First-principles data

## rhombohedral ErAlO₃ (erbium aluminum oxide) [R-3c]
TASK results
largest spin moment on one atom: 2.863 μB

## HfAsP [P4/nmm]
DFT (PBEsol) results
resistivity at 300 K: 34.4 μΩ cm

## trigonal Nb₄WMo intermetallic [P-3m1]
MACE-MPA-0 (machine-learned potential) results
shear modulus (Hill average): 46.94 GPa
Young's modulus (Hill average): 131.6 GPa
elastic constant C11: 287.7 GPa
elastic constant C12: 178.1 GPa
elastic constant C13: 207.8 GPa
elastic constant C33: 245.1 GPa

## cubic SrCaAgBi intermetallic [F-43m]
r2SCAN meta-GGA results
lowest optical phonon at the zone centre (negative if imaginary): 56.12 cm⁻¹

## cubic Co₂Si (cobalt silicide) [Fm-3m]
PET-OMat-S (machine-learned potential) results
lowest optical phonon at the zone centre (negative if imaginary): 236.7 cm⁻¹

## Rh2ZnAl [Fm-3m], +2% uniaxial strain along [001], other dimensions held
HSE06 hybrid DFT results
calculated band gap: 0.00 eV

## tetragonal TiIrCuAl₆ intermetallic [P4mm]
MS-PBEl results
formation energy: -0.24 eV per atom

## trigonal RbRhTe₂ (rubidium rhodium telluride) [P-3m1]
DFT (PBEsol) results
hole mass (harmonic mean over directions): 0.574 m_e
shear modulus (Hill average): 25.04 GPa
Young's modulus (Hill average): 63.65 GPa
elastic constant C11: 93.40 GPa
elastic constant C12: 33.66 GPa